Formula	Symmetry	System	Theory	Remark	Result
ZrO2	Pca21	La on Zr's site, with the pure elements as reservoirs	r2SCAN with HSE06 band edges	not checked against measurements	defect formation enthalpy with the Fermi energy at midgap 1.74 eV; defect charge state q (E<sub>F</sub> at midgap) -1 e
AlN	-	nearest-neighbor N<sub>i</sub>–S<sub>N</sub> pair, net charge 0 e	DFT (r2SCAN)	-	Al Bader charge averaged over 2 atoms located 4.8 Å from the center of the defect 2.40 e
SiHF<sub>2</sub>(a) → SiF<sub>2</sub>(a) + H(a) on NiSi(111)-Ni/Si	-	-	r2SCAN+rVV10//rev-vdW-DF2	not checked against measurements	surface reaction energy ΔE, each adsorbate in its own cell -0.64 eV
the gas-phase ligand exchange Zn(C2H5)2 + BH3 → ZnH(C2H5) + BH2CH2CH3	-	-	ωB97X-D3(BJ)	-	reacting Zn-C bond length in reactant 1 1.96 Å; Zn–C Mayer bond order in the first reactant (reacting bond) 0.97; q<sub>Hirshfeld</sub>(Zn) in the first reactant 0.48 e; internuclear distance of the reacting B–H bond in the second reactant 1.20 Å; MBO(B–H) for the reacting bond in the second reactant 0.98; net atomic charge of B in the second reactant from Hirshfeld analysis 0.18 e